Relaxed structures from a DFT study of an O vacancy near the interface of SiO2 on Si0.75Ge0.25(001) strained to Si

They can include metastable forms and reference structures, such as a clean host or a free molecule. Learned potentials proposed many of the starting structures, and made any amorphous part.

A reaction's end (FGe20H7O68Si113), relaxed in r2SCAN:
209
Lattice="10.8886 0 0 0 10.8886 0 0.5327 0.1803 30.2467" pbc="T T T"
O 8.339 2.715 0.244
O 2.83 8.201 0.15
Si 4.4 4.126 0.615
Si 1.668 7.11 0.593
Si 3.953 9.323 0.623
Si 1.297 1.281 0.699
Si 9.154 9.117 0.738
Si 7.257 1.574 0.753
Si 9.456 3.789 0.822
Si 7.465 7.387 0.759
Si 2.818 5.419 1.845
Si 5.591 8.206 1.943
Si 2.837 0.039 1.966
Si 5.681 2.775 2.036
Si 8.332 5.527 1.963
Si 0.104 8.208 1.963
Si 8.295 10.856 2.091
Si 0.059 2.612 2.164
Si 4.224 1.404 3.322
Si 1.509 4.07 3.317
Si 4.213 6.775 3.259
Si 1.481 9.553 3.343
Si 7.004 4.149 3.389
Si 9.71 6.806 3.375
Si 6.861 9.552 3.41
Si 9.623 1.281 3.511
Si 2.881 2.755 4.71
Ge 5.54 5.441 4.743
Si 2.877 8.167 4.657
Si 8.303 8.182 4.713
Si 8.315 2.752 4.776
Ge 0.145 5.406 4.762
Ge 0.129 10.819 4.838
Ge 5.513 10.908 4.792
Ge 1.544 6.825 6.136
Si 4.161 9.492 6.148
Ge 1.526 1.387 6.154
Ge 6.939 1.403 6.181
Si 4.198 4.07 6.158
Si 9.666 4.051 6.183
Ge 6.95 6.832 6.151
Si 9.618 9.471 6.192
Si 2.875 5.431 7.549
Si 8.306 5.418 7.53
Si 11.008 8.143 7.537
Si 5.546 8.18 7.54
Si 2.845 10.861 7.54
Si 5.551 2.746 7.555
Si 11.017 2.712 7.565
Si 8.298 10.873 7.553
Si 4.19 1.366 8.88
Si 9.643 1.352 8.931
Si 1.519 4.051 8.904
Si 6.95 4.069 8.911
Si 4.207 6.81 8.927
Si 9.656 6.778 8.89
Si 1.478 9.499 8.9
Si 6.924 9.518 8.907
Si 8.3 8.142 10.24
Si 2.883 2.715 10.287
Si 8.296 2.724 10.304
Ge 5.576 5.417 10.316
Ge 11.006 5.386 10.279
Si 2.845 8.179 10.29
Ge 10.993 10.835 10.319
Ge 5.528 10.892 10.28
Ge 1.54 1.341 11.703
Ge 6.894 1.39 11.725
Si 4.221 4.037 11.719
Si 9.654 4.045 11.707
Ge 1.505 6.772 11.696
Ge 6.983 6.81 11.725
Si 9.595 9.447 11.68
Si 4.172 9.542 11.69
Si 11.026 2.693 13.049
Si 5.559 8.222 13.019
Si 8.213 10.792 13.022
Si 2.912 5.412 13.083
Si 8.344 5.401 13.123
Si 10.926 8.07 13.054
Si 5.535 2.744 13.196
Si 2.869 10.86 13.154
Si 9.605 1.265 14.267
Si 1.44 9.383 14.348
Si 1.534 4.037 14.4
Si 4.274 6.865 14.39
Si 6.986 4.102 14.528
Si 6.862 9.505 14.482
Si 4.195 1.353 14.596
Si 9.624 6.771 14.56
Si 10.905 10.718 15.58
Si 8.363 2.605 15.736
Si 2.829 8.114 15.757
Si 2.995 2.924 15.902
Ge 11.093 5.371 15.854
Ge 5.796 5.743 15.853
Si 8.211 8.175 15.881
Ge 5.565 10.861 16.009
O 1.076 0.845 16.315
Si 10.073 3.574 16.999
Si 4.252 4.506 16.993
Si 9.444 9.703 17.09
Si 7.328 1.102 17.22
Si 1.849 6.503 17.158
Si 3.958 9.523 17.224
Si 0.815 1.978 17.444
O 2.317 2.612 17.423
Ge 6.859 7.165 17.633
O 3.09 5.516 17.707
O 8.425 10.857 17.68
H 2.985 10.465 17.845
O 5.105 3.778 18.17
H 9.673 3.933 18.372
O 10.105 8.921 18.371
O 1.191 7.132 18.513
O 6.917 1.938 18.558
O 0.333 1.205 18.776
Si 5.254 8.516 18.892
Si 6.364 3.364 19.093
O 7.572 4.455 19.127
H 3.626 5.567 19.247
O 9.644 6.396 19.158
Si 10.694 7.644 19.181
Si 8.066 5.995 19.388
O 5.98 9.919 19.469
F 4.208 5.569 20.003
Si 10.93 1.302 20.36
O 5.819 3.183 20.583
O 9.341 1.27 20.725
O 11.056 8.173 20.667
O 0.668 2.7 20.844
O 4.631 0.865 20.963
O 7.879 6.283 20.983
Si 5.658 10.513 20.953
O 0.693 10.842 20.997
O 3.23 3.016 21.231
Si 4.637 7.797 21.169
Si 4.694 2.411 21.44
O 1.646 5.085 21.532
O 7.031 0.164 21.587
O 3.106 7.397 21.581
Si 10.908 9.493 21.6
Si 1.766 3.464 21.746
Si 8.6 0.331 21.831
O 4.97 9.294 21.776
O 9.315 9.765 21.784
O 5.596 6.784 22.001
Si 2.422 6.195 22.43
Si 7.031 6.155 22.365
O 6.938 4.609 22.853
O 5.192 2.566 22.974
O 0.71 9.245 23.029
O 8.793 0.986 23.289
O 1.442 3.001 23.255
O 3.54 5.36 23.266
O 1.434 6.801 23.553
O 7.677 7.001 23.592
Si 6.182 3.538 23.812
H 1.882 3.42 24.004
Si 0.67 8.086 24.149
O 10.047 7.66 24.444
O 7.21 2.602 24.636
Si 8.101 1.251 24.717
Si 3.911 5.185 24.822
O 5.302 4.374 24.886
Si 8.583 7.232 24.914
O 7.191 10.849 25.134
O 2.7 4.304 25.471
O 4.059 6.623 25.527
O 1.339 8.617 25.506
O 9.311 1.483 25.762
O 8.684 5.838 25.753
O 8.003 8.422 25.864
O 5.47 8.854 25.936
H 2.798 10.618 26.04
Si 6.909 9.593 26.129
O 0.76 2.741 26.366
Si 4.558 7.697 26.631
Si 2.135 9.454 26.637
Si 2.041 3.63 26.791
Si 10.166 2.278 26.871
O 9.363 3.648 27.228
Si 8.972 5.226 27.225
O 3.261 8.441 27.26
O 3.151 2.687 27.487
O 5.343 4.175 27.639
O 6.944 10.213 27.635
O 5.406 6.86 27.743
O 1.646 4.821 27.801
O 1.092 9.975 27.766
O 10.198 6.069 27.903
O 5.364 1.464 27.964
O 10.378 1.227 28.096
O 7.624 5.41 28.092
Si 4.583 2.856 28.215
Si 6.035 5.481 28.327
Si 6.163 0.255 28.706
Si 0.589 5.563 28.769
Si 11.031 10.791 28.788
O 9.917 9.778 29.407
O 1.388 6.762 29.504
O 5.123 10.208 29.53
H 7.708 7.343 29.572
O 7.229 0.963 29.687
O 4.403 3.157 29.801
O 10.918 4.487 29.831
O 5.752 5.4 29.93
H 2.357 2.403 29.955
O 0.976 0.347 30.097

A reaction's end (FGe20H7O68Si113), relaxed in r2SCAN:
209
Lattice="10.8886 0 0 0 10.8886 0 0.5327 0.1803 30.2467" pbc="T T T"
O 8.339 2.691 0.238
O 2.825 8.181 0.162
Si 4.42 4.079 0.65
Si 1.678 7.077 0.603
Si 3.946 9.304 0.632
Si 1.288 1.258 0.7
Si 7.457 7.357 0.743
Si 9.157 9.073 0.738
Si 7.266 1.544 0.756
Si 9.457 3.746 0.849
Si 2.824 5.389 1.844
Si 5.589 8.185 1.932
Si 2.833 0.03 1.963
Si 8.328 5.508 1.951
Si 0.105 8.182 1.961
Si 5.701 2.746 2.058
Si 8.303 10.827 2.082
Si 0.046 2.567 2.185
Si 4.204 6.765 3.248
Si 4.213 1.398 3.317
Si 1.495 4.054 3.305
Si 1.468 9.549 3.33
Si 7.004 4.146 3.388
Si 9.695 6.797 3.364
Si 6.851 9.543 3.391
Si 9.603 1.257 3.523
Si 2.865 8.168 4.633
Si 2.872 2.758 4.698
Ge 0.134 5.403 4.74
Ge 5.532 5.443 4.73
Si 8.291 8.185 4.695
Si 8.307 2.752 4.769
Ge 0.121 10.81 4.835
Ge 5.506 10.907 4.769
Ge 1.505 1.403 6.133
Si 4.177 4.087 6.14
Ge 1.52 6.84 6.105
Ge 6.929 6.849 6.128
Si 4.14 9.509 6.112
Ge 6.913 1.418 6.156
Si 9.65 4.066 6.16
Si 9.594 9.48 6.178
Si 11 2.739 7.536
Si 5.532 2.767 7.529
Si 8.289 5.441 7.496
Si 2.852 5.462 7.517
Si 5.523 8.212 7.499
Si 10.988 8.158 7.511
Si 2.832 10.883 7.505
Si 8.275 10.9 7.524
Si 4.16 1.398 8.844
Si 9.613 1.393 8.89
Si 1.488 4.093 8.868
Si 6.927 4.105 8.872
Si 9.627 6.806 8.859
Si 4.175 6.863 8.878
Si 1.458 9.532 8.856
Si 6.887 9.557 8.866
Si 2.858 2.767 10.235
Ge 5.551 5.482 10.242
Si 8.265 8.186 10.183
Ge 5.495 10.932 10.244
Si 8.274 2.773 10.266
Ge 10.975 5.425 10.251
Si 2.816 8.224 10.255
Ge 10.976 10.884 10.254
Ge 1.499 1.407 11.637
Si 4.184 4.13 11.632
Si 9.564 9.508 11.592
Ge 6.852 1.454 11.668
Si 9.619 4.096 11.686
Ge 1.462 6.83 11.659
Ge 6.942 6.867 11.665
Si 4.128 9.598 11.658
Si 8.2 10.858 12.929
Si 11.006 2.745 13.015
Si 2.872 5.466 13.032
Si 10.867 8.145 12.982
Si 5.518 8.265 12.969
Si 5.504 2.868 13.09
Si 8.296 5.477 13.073
Si 2.816 10.95 13.096
Si 9.565 1.322 14.209
Si 4.222 6.915 14.341
Si 1.353 9.482 14.267
Si 1.511 4.093 14.372
Si 6.865 9.567 14.367
Si 4.141 1.531 14.46
Si 6.936 4.186 14.477
Si 9.575 6.853 14.499
Si 2.75 8.216 15.629
Si 10.829 10.786 15.562
Ge 5.605 0.187 15.722
Si 8.361 2.714 15.656
Ge 11.055 5.46 15.771
Ge 5.708 5.769 15.835
Si 8.169 8.251 15.833
Si 2.976 3.024 15.917
O 0.973 0.954 16.272
Si 3.917 9.844 16.786
Si 10.037 3.685 16.969
Si 7.269 1.244 17.094
Si 4.143 4.645 17.084
Si 1.762 6.639 17.081
Si 9.345 9.799 17.084
Si 0.758 2.054 17.44
O 2.273 2.654 17.413
Ge 6.764 7.248 17.541
H 2.99 10.759 17.503
O 2.972 5.675 17.629
O 8.309 10.972 17.619
H 9.542 4.08 18.301
O 6.746 2.098 18.378
O 4.918 4.027 18.379
O 0.986 7.237 18.378
Si 5.098 8.775 18.372
O 9.92 9.037 18.425
O 11.204 1.242 18.77
Si 6.236 3.449 19.109
Si 10.54 7.715 19.145
O 7.435 4.549 19.188
O 9.452 6.499 19.194
H 4.072 8.075 19.173
O 5.794 9.954 19.311
Si 7.875 6.106 19.441
Si 10.932 1.231 20.359
F 5.089 6.574 20.371
O 5.802 3.039 20.596
O 11.018 8.139 20.632
O 9.341 1.161 20.708
O 0.677 2.592 20.929
Si 5.638 10.344 20.87
O 0.71 10.764 20.969
O 7.668 6.368 21.051
O 4.646 0.699 21.159
O 3.262 2.895 21.343
O 7.069 10.793 21.432
Si 4.731 2.28 21.529
O 5.062 9.005 21.587
Si 10.941 9.422 21.611
O 1.625 4.944 21.682
Si 4.738 7.436 21.668
Si 8.585 0.228 21.808
Si 1.782 3.315 21.849
O 3.159 7.218 21.895
O 9.374 9.709 21.905
Si 2.361 6.017 22.64
Si 7.181 6.118 22.583
O 5.703 6.778 22.781
O 5.295 2.523 23.03
O 7.114 4.537 22.963
O 0.799 9.102 22.993
O 8.642 0.973 23.232
O 1.47 2.815 23.351
O 3.499 5.158 23.405
O 8.141 6.925 23.598
O 1.369 6.662 23.732
Si 6.279 3.485 23.889
H 1.96 3.183 24.095
Si 0.806 8.092 24.248
Si 8.105 1.167 24.733
O 7.234 2.53 24.771
O 5.407 4.354 24.941
Si 3.968 5.066 24.94
O 10.238 7.829 24.853
Si 8.776 7.214 25.053
O 7.226 10.746 25.154
O 1.7 8.756 25.398
O 2.812 4.126 25.588
O 4.042 6.523 25.618
O 9.382 1.38 25.705
O 8.813 5.779 25.812
O 7.985 8.316 25.944
O 5.47 8.779 25.944
Si 6.912 9.508 26.164
H 3.021 10.681 26.343
O 0.795 2.636 26.386
Si 4.587 7.62 26.68
Si 2.29 9.469 26.722
Si 10.191 2.174 26.852
Si 2.058 3.513 26.876
O 9.396 3.542 27.228
Si 9.007 5.118 27.274
O 3.325 8.374 27.363
O 3.116 2.561 27.633
O 5.27 4.13 27.671
O 6.938 10.148 27.659
O 1.639 4.747 27.82
O 5.477 6.802 27.768
O 1.104 9.883 27.75
O 5.398 1.427 27.963
O 10.188 5.974 28.004
O 10.371 1.124 28.077
O 7.624 5.261 28.086
Si 4.58 2.784 28.274
Si 6.045 5.399 28.347
Si 6.17 0.211 28.72
Si 0.614 5.49 28.82
Si 11.057 10.715 28.778
O 9.945 9.712 29.407
O 1.414 6.709 29.512
O 5.107 10.189 29.536
H 7.702 7.31 29.553
O 7.239 0.917 29.698
O 4.45 3.071 29.864
O 10.984 4.411 29.894
H 2.334 2.425 29.995
O 5.776 5.337 29.95
O 1.016 0.314 30.062

A reaction's end (FGe20H7O68Si113), relaxed in r2SCAN:
209
Lattice="10.8886 0 0 0 10.8886 0 0.5327 0.1803 30.2467" pbc="T T T"
O 2.829 8.2 0.141
O 8.34 2.715 0.238
Si 4.403 4.119 0.615
Si 1.667 7.108 0.584
Si 3.955 9.319 0.616
Si 1.299 1.283 0.695
Si 7.26 1.571 0.747
Si 9.158 9.116 0.735
Si 9.456 3.789 0.816
Si 7.467 7.388 0.756
Si 2.819 5.418 1.838
Si 5.593 8.207 1.94
Si 2.843 0.042 1.959
Si 5.688 2.775 2.035
Si 8.335 5.529 1.96
Si 0.108 8.21 1.959
Si 8.299 10.857 2.087
Si 0.06 2.614 2.161
Si 4.228 1.407 3.319
Si 1.511 4.074 3.314
Si 4.214 6.777 3.255
Si 1.485 9.558 3.337
Si 7.008 4.153 3.387
Si 9.712 6.811 3.372
Si 6.864 9.555 3.406
Si 9.625 1.285 3.508
Si 2.886 2.762 4.708
Ge 5.544 5.447 4.741
Si 2.881 8.174 4.652
Si 8.308 8.19 4.711
Si 8.32 2.759 4.774
Ge 0.15 5.413 4.76
Ge 0.135 10.826 4.835
Ge 5.519 10.914 4.789
Ge 1.547 6.836 6.133
Ge 6.954 6.84 6.148
Si 4.166 9.501 6.143
Ge 1.53 1.396 6.153
Ge 6.943 1.412 6.178
Si 4.202 4.079 6.159
Si 9.67 4.06 6.181
Si 9.622 9.481 6.191
Si 2.879 5.447 7.548
Si 8.312 5.428 7.529
Si 5.552 8.192 7.537
Si 11.014 8.156 7.537
Si 2.854 10.872 7.537
Si 0.134 2.725 7.564
Si 5.558 2.757 7.556
Si 8.303 10.887 7.552
Si 4.195 1.379 8.88
Si 9.647 1.369 8.931
Si 1.522 4.069 8.904
Si 6.958 4.081 8.913
Si 4.212 6.827 8.927
Si 9.662 6.79 8.89
Si 1.487 9.515 8.9
Si 6.927 9.533 8.904
Si 8.305 8.159 10.233
Si 2.89 2.736 10.283
Si 8.306 2.743 10.312
Ge 5.58 5.431 10.311
Ge 11.011 5.402 10.286
Si 2.852 8.197 10.295
Ge 5.533 10.906 10.282
Ge 11.006 10.86 10.314
Ge 1.543 1.375 11.704
Ge 6.897 1.408 11.725
Si 4.224 4.057 11.718
Si 9.663 4.065 11.725
Ge 1.514 6.787 11.702
Ge 6.986 6.828 11.715
Si 9.609 9.465 11.663
Si 4.172 9.565 11.7
Si 10.934 8.095 13.047
Si 5.561 8.23 13.014
Si 8.237 10.812 13.003
Si 11.048 2.727 13.076
Si 2.919 5.426 13.095
Si 8.342 5.429 13.125
Si 5.537 2.767 13.194
Si 2.867 10.903 13.158
Si 9.615 1.285 14.264
Si 1.434 9.425 14.34
Si 4.279 6.878 14.398
Si 6.889 9.515 14.444
Si 1.56 4.068 14.453
Si 6.98 4.128 14.526
Si 4.189 1.401 14.608
Si 9.632 6.8 14.554
Si 10.899 10.741 15.598
Si 8.374 2.638 15.716
Si 2.829 8.16 15.73
Ge 11.089 5.421 15.878
Ge 5.778 5.733 15.879
Si 8.221 8.2 15.869
Ge 5.597 10.877 15.934
Si 3.025 2.966 15.989
O 1.073 0.869 16.328
Si 10.074 3.602 16.998
Si 4.212 4.602 17.117
Si 9.407 9.749 17.101
Si 7.3 1.147 17.167
Si 1.834 6.594 17.165
Si 4.014 9.559 17.158
Si 0.801 1.992 17.464
O 2.306 2.616 17.483
Ge 6.892 7.159 17.617
O 3.05 5.628 17.705
H 3.09 10.564 17.738
O 8.386 10.91 17.676
H 9.644 3.936 18.367
O 5.032 4.007 18.392
O 10.007 8.958 18.412
O 6.783 2.001 18.456
O 1.187 7.289 18.523
O 11.164 1.208 18.777
Si 5.269 8.503 18.833
Si 6.324 3.392 19.138
O 9.663 6.378 19.121
O 7.573 4.437 19.191
Si 10.632 7.68 19.185
Si 8.086 5.979 19.392
H 2.194 8.477 19.524
O 5.941 9.899 19.486
F 2.576 9.278 19.833
Si 10.861 1.289 20.359
O 5.835 3.083 20.628
O 9.265 1.252 20.704
O 10.984 8.165 20.688
O 0.627 2.664 20.868
O 7.962 6.271 20.998
Si 5.609 10.45 20.983
O 0.61 10.846 21.024
O 4.573 0.794 21.05
Si 4.656 7.719 21.093
O 3.231 2.998 21.226
O 3.149 7.174 21.416
Si 4.676 2.352 21.48
O 1.598 5.004 21.59
Si 10.85 9.491 21.622
O 6.975 11.009 21.619
Si 8.545 0.318 21.832
Si 1.753 3.386 21.765
O 4.964 9.181 21.776
O 9.256 9.75 21.811
O 5.61 6.651 21.867
Si 7.053 6.105 22.338
Si 2.43 6.12 22.414
O 6.962 4.561 22.839
O 5.166 2.55 23.014
O 0.669 9.244 23.043
O 8.765 1.002 23.273
O 1.481 2.879 23.271
O 3.553 5.316 23.269
O 1.499 6.835 23.514
O 7.621 6.976 23.588
Si 6.187 3.521 23.821
H 1.933 3.294 24.013
Si 0.655 8.057 24.134
O 10.04 7.564 24.376
Si 8.1 1.243 24.718
O 7.204 2.59 24.661
Si 3.923 5.166 24.828
O 5.331 4.388 24.89
Si 8.568 7.201 24.888
O 7.197 10.835 25.13
O 2.721 4.274 25.478
O 4.052 6.614 25.516
O 1.276 8.568 25.522
O 9.323 1.47 25.749
O 8.66 5.817 25.743
O 8.027 8.415 25.832
O 5.486 8.832 25.93
H 2.753 10.58 25.967
Si 6.923 9.576 26.121
O 0.761 2.737 26.368
Si 4.556 7.687 26.62
Si 2.108 9.431 26.612
Si 2.046 3.618 26.799
Si 10.166 2.268 26.865
O 9.354 3.634 27.218
Si 8.962 5.213 27.216
O 3.255 8.439 27.232
O 3.146 2.67 27.505
O 5.335 4.163 27.638
O 6.955 10.197 27.628
O 5.394 6.848 27.737
O 1.649 4.821 27.795
O 1.096 9.976 27.756
O 10.195 6.056 27.883
O 5.37 1.451 27.956
O 10.375 1.22 28.092
O 7.618 5.401 28.088
Si 4.585 2.84 28.218
Si 6.028 5.471 28.322
Si 6.171 0.242 28.698
Si 0.586 5.561 28.759
Si 11.036 10.788 28.783
O 9.925 9.773 29.403
O 1.381 6.762 29.495
O 5.131 10.196 29.521
H 7.71 7.341 29.569
O 7.234 0.955 29.68
O 4.417 3.139 29.806
O 10.914 4.485 29.821
O 5.748 5.394 29.926
H 2.356 2.413 29.956
O 0.983 0.349 30.088

A reaction's end (FGe20H7O68Si113), relaxed in r2SCAN:
209
Lattice="10.8886 0 0 0 10.8886 0 0.5327 0.1803 30.2467" pbc="T T T"
O 2.786 8.209 0.126
O 8.299 2.724 0.254
Si 1.621 7.118 0.572
Si 3.906 9.334 0.607
Si 1.263 1.305 0.722
Si 4.4 4.136 0.681
Si 7.226 1.579 0.773
Si 9.41 3.8 0.836
Si 7.449 7.391 0.764
Si 9.133 9.122 0.758
Si 2.791 5.44 1.842
Si 5.567 8.225 1.922
Si 2.813 0.052 1.966
Si 8.312 5.542 1.982
Si 0.091 8.222 1.969
Si 5.683 2.786 2.082
Si 8.284 10.869 2.099
Si 10.92 2.638 2.176
Si 4.202 6.795 3.249
Si 4.213 1.409 3.327
Si 1.5 4.086 3.318
Si 1.475 9.564 3.346
Si 7.008 4.164 3.417
Si 9.708 6.817 3.378
Si 6.849 9.56 3.4
Si 9.614 1.295 3.519
Si 2.884 2.775 4.706
Ge 5.539 5.47 4.741
Si 2.885 8.189 4.654
Si 8.307 8.203 4.703
Ge 5.52 0.035 4.787
Si 8.327 2.772 4.79
Ge 0.153 5.428 4.763
Ge 0.136 10.84 4.838
Ge 1.542 1.405 6.149
Ge 1.561 6.844 6.128
Ge 6.968 6.851 6.14
Si 4.179 9.51 6.14
Ge 6.951 1.416 6.175
Si 4.21 4.088 6.151
Si 9.689 4.07 6.184
Si 9.63 9.487 6.184
Si 5.577 2.771 7.545
Si 8.334 5.445 7.518
Si 2.9 5.459 7.539
Si 0.146 8.168 7.525
Si 5.58 8.209 7.523
Si 2.877 10.887 7.528
Si 8.323 10.897 7.543
Si 0.161 2.739 7.558
Si 4.226 1.39 8.87
Si 9.678 1.376 8.911
Si 1.555 4.078 8.894
Si 6.989 4.092 8.894
Si 4.251 6.839 8.9
Si 9.692 6.8 8.878
Si 1.519 9.522 8.881
Si 6.957 9.543 8.895
Si 8.346 8.174 10.219
Si 2.932 2.75 10.269
Si 8.348 2.757 10.283
Ge 11.052 5.417 10.271
Ge 5.621 5.451 10.284
Si 2.907 8.213 10.262
Ge 5.573 10.923 10.27
Ge 11.046 10.871 10.288
Si 9.661 9.479 11.64
Ge 1.591 1.374 11.675
Ge 6.953 1.423 11.699
Si 4.279 4.075 11.69
Si 9.713 4.064 11.699
Ge 1.588 6.798 11.659
Ge 7.034 6.835 11.692
Si 4.221 9.573 11.681
Si 11.105 2.722 13.044
Si 11.029 8.118 12.99
Si 5.62 8.243 12.992
Si 8.3 10.837 12.979
Si 2.978 5.439 13.066
Si 8.399 5.434 13.088
Si 2.921 10.914 13.136
Si 5.603 2.793 13.156
Si 9.689 1.288 14.258
Si 1.492 9.441 14.329
Si 1.629 4.052 14.404
Si 4.34 6.889 14.37
Si 6.963 9.532 14.409
Si 7.047 4.137 14.502
Si 9.757 6.792 14.456
Si 4.254 1.431 14.555
Si 10.98 10.762 15.616
Si 8.462 2.66 15.7
Si 2.889 8.169 15.707
Si 8.416 8.232 15.731
Ge 0.282 5.404 15.811
Ge 5.855 5.752 15.84
Ge 5.667 10.934 15.879
Si 3.099 2.98 15.95
O 1.152 0.884 16.355
Si 10.158 3.616 17.001
Si 7.382 1.168 17.134
Si 4.287 4.616 17.081
Si 1.887 6.578 17.116
Si 4.103 9.598 17.08
Si 9.495 9.754 17.098
Ge 7.147 7.171 17.415
Si 0.898 2.004 17.501
O 2.399 2.641 17.458
O 8.423 10.887 17.65
O 3.098 5.609 17.652
H 3.2 10.479 17.872
O 5.094 3.988 18.348
H 9.697 4.016 18.343
O 6.883 2.016 18.436
O 1.148 7.191 18.427
O 10.039 8.943 18.42
Si 5.479 8.43 18.501
O 0.444 1.217 18.847
Si 6.384 3.4 19.113
H 4.994 7.16 19.088
O 7.601 4.48 19.2
Si 10.704 7.672 19.19
O 9.659 6.422 19.299
Si 8.068 6.04 19.391
O 5.925 9.526 19.668
F 3.584 8.202 20.311
Si 10.986 1.262 20.428
O 5.877 3.056 20.592
O 9.383 1.187 20.736
O 11.176 8.173 20.653
O 4.664 0.745 20.94
O 0.676 2.668 20.956
O 7.688 6.395 20.951
Si 5.652 10.352 21.036
O 0.745 10.816 21.116
O 3.271 2.969 21.173
Si 4.714 2.302 21.411
O 7.065 10.928 21.538
O 1.671 5.034 21.71
Si 4.253 7.92 21.73
Si 10.968 9.426 21.651
Si 8.63 0.222 21.815
Si 1.838 3.393 21.81
O 9.364 9.668 21.771
O 5.334 6.732 21.87
O 4.974 9.315 22.11
Si 6.807 6.179 22.3
O 2.929 7.466 22.503
O 6.765 4.622 22.762
Si 2.234 6.047 22.85
O 5.157 2.486 22.965
O 0.709 9.052 23.087
O 8.801 0.838 23.293
O 1.615 2.835 23.308
O 3.435 5.175 23.493
O 7.359 7.002 23.597
Si 6.154 3.49 23.761
O 1.075 6.491 23.883
H 2.105 3.192 24.055
Si 0.437 7.948 24.241
O 9.745 7.73 24.312
O 7.267 2.583 24.496
Si 8.076 1.194 24.683
O 5.355 4.264 24.942
Si 8.343 7.223 24.876
Si 3.95 5.043 25.008
O 7.095 10.846 25.127
O 4.091 6.522 25.628
O 1.013 8.477 25.644
O 2.779 4.132 25.652
O 8.562 5.837 25.708
O 9.259 1.439 25.758
O 7.804 8.384 25.878
H 2.613 10.436 25.854
O 5.312 8.897 26.001
Si 6.776 9.61 26.142
O 0.694 2.7 26.43
Si 1.957 9.368 26.616
Si 4.463 7.688 26.695
Si 10.075 2.26 26.879
Si 1.971 3.556 26.92
O 9.265 3.642 27.173
Si 8.868 5.22 27.182
O 3.094 8.364 27.238
O 6.877 10.248 27.634
O 3.021 2.616 27.711
O 5.143 4.239 27.694
O 1.557 4.826 27.816
O 1.04 10.038 27.769
O 10.097 6.055 27.872
O 5.322 6.921 27.851
O 5.344 1.521 27.976
O 7.509 5.387 28.038
O 10.253 1.232 28.128
Si 4.504 2.863 28.304
Si 5.939 5.506 28.365
Si 6.109 0.287 28.717
Si 11.38 5.583 28.762
Si 10.969 10.822 28.806
O 9.889 9.776 29.425
O 1.295 6.783 29.498
O 5.05 10.238 29.511
H 7.725 7.322 29.573
O 7.177 0.961 29.718
O 10.835 4.505 29.825
O 4.427 3.129 29.898
H 2.339 2.45 30.014
O 5.746 5.397 29.976
O 0.926 0.403 30.095
